formula	system	method	remark	mean O-Si ICOHP (added O bonded to 1 Ge and 1 Si) [eV]	mean O-Si bond order ICOBI (added O bonded to 1 Ge and 1 Si)	mean O-Ge ICOHP (added O bonded to 1 Ge and 1 Si) [eV]	mean O-Ge bond order ICOBI (added O bonded to 1 Ge and 1 Si)
Cl/Si0.5Ge0.5(100)-(2×1) (one Cl per dimer atom) + 1.6 O(ads) per nm²	1.23 nm² cell	r²SCAN+rVV10	a rebuilt layer, which a real surface needn't reach; from a provisional projection; one random arrangement of the alloy	-9.07	0.83	-6.84	0.72